- zinc silicon nitride (P3m1, no. 156): optB88-vdW hole mass (harmonic mean over directions) 0.614 m_e, shear modulus (Hill average) 91.50 GPa, Young's modulus (Hill average) 231.2 GPa, elastic constant C11 290.5 GPa, elastic constant C12 104.2 GPa
- Si$_{3}$Ge$_{3}$N$_{8}$ (Pm, no. 6), +1% biaxial strain in the (001) plane: GGA-PBE hole mass (harmonic mean over directions) 1.253 m_e, mean in-plane stress, positive in tension 3.790 GPa
- FeTaO4 (F222): GGA-PBEsol (remark: doubtful) hole mass (harmonic mean over directions) 1.279 m_e
- BaCaTi$_{2}$O$_{6}$ (P-6m2, no. 187): GGA-PBE hole mass (harmonic mean over directions) 3.129 m_e
- SnSi$_{2}$O$_{6}$ (C2, no. 5), -1.6% biaxial strain in the (001) plane: GGA-PBEsol (remark: doubtful) hole mass (harmonic mean over directions) 3.140 m_e
- Cu$_{2}$InGaO$_{4}$ (Pnnm, no. 58), -1% biaxial strain in the (100) plane: BLYP (remark: doubtful) hole mass (harmonic mean over directions) 3.271 m_e
- Hf$_{2}$ZrS$_{3}$Se$_{3}$ (P3m1, no. 156), +0.75% biaxial strain in the (0001) plane: r²SCAN+D3(BJ) hole mass (harmonic mean over directions) 0.287 m_e, energy relative to the unstrained cell 1.328 meV/atom, mean in-plane stress, positive in tension 1.217 GPa
- Al2SnWO8 (Cm), +2.25% shear strain between [100] and [010]: GGA-PBE (remark: doubtful) hole mass (harmonic mean over directions) 5.284 m_e
- GeHfO$_{4}$ (P2$_{1}$/m, no. 11): GGA-PBE (remark: doubtful) hole mass (harmonic mean over directions) 4.000 m_e
- AsSbSe$_{3}$ (R3m, no. 160): r2SCAN meta-GGA hole mass (harmonic mean over directions) 0.455 m_e
- TiGeSi$_{2}$N$_{4}$O$_{2}$ (P1, no. 1): GGA-PBE (remark: doubtful) hole mass (harmonic mean over directions) 2.810 m_e
- La$_{2}$Lu$_{2}$N$_{3}$F$_{3}$ (Pm, no. 6): mBJ hole mass (harmonic mean over directions) 1.316 m_e
- Ga2Al3P5 (R3m): BLYP hole mass (harmonic mean over directions) 0.266 m_e
- Mo$_{4}$Se$_{3}$S$_{5}$ (Cm, no. 8), -3.6% biaxial strain in the (100) plane: PBE+D3(BJ) hole mass (harmonic mean over directions) 1.117 m_e, energy relative to the unstrained cell 41.45 meV/atom, mean in-plane stress, positive in tension -10.55 GPa
- Al$_{3}$As$_{2}$Sb (P3m1, no. 156), -0.5% biaxial strain in the (0001) plane: DFT-LDA hole mass (harmonic mean over directions) 0.279 m_e, energy relative to the unstrained cell 0.625 meV/atom, mean in-plane stress, positive in tension -0.761 GPa
- otavite (cadmium carbonate): PW91 hole mass (harmonic mean over directions) 1.796 m_e